{"compound": "activated complex in the gas-phase protolytic reaction between NbI5 and N2H4 that yields Nb(NH2NH)I4 and HI", "system": "singlet path, step 1 of 2", "method": "ωB97X-D3(BJ)", "absolute value of the imaginary frequency [cm^-1]": 50, "I–H bond length (additional bond between the reactants) [Å]": 2.39, "bond order (Mayer) of the additional I···H bonding interaction between the reactants": 0.22, "Σq_Hirshfeld (atoms of reactant 1) [e]": -0.32}
{"compound": "the transition state of the gas-phase oxidative addition Rh(C2H4)2(acac) + SiH4 → RhH(C2H4)2(SiH3)(acac)", "system": "singlet path; acac: acetylacetonate", "method": "ωB97X-D3(BJ)", "absolute value of the imaginary frequency [cm^-1]": 54, "Σq_Hirshfeld (atoms of reactant 1) [e]": 0.08}